Calculated properties

compound & system & method & remark & core-level Hf 4f7/2 binding-energy shift (relative to the substrate's own line) [eV] \\
\hline
fluorinated m-HfO2(-111) at a coverage of 18.3 F atoms nm⁻² & surface Hf atom (bonded to 5 F and 3 O; 2.0 Å below the adsorbate-free surface's top heavy atom) beside intact adsorbed acetylacetone (enol), 0.76 nm⁻² coverage & PBEsol ΔSCF on r2SCAN+rVV10 geometries & its lab check passed, but had no case like this; the surface is metastable, as it has a lower form; a bond of the surface opens; less sure for a transition metal in a compound & 0.85 \\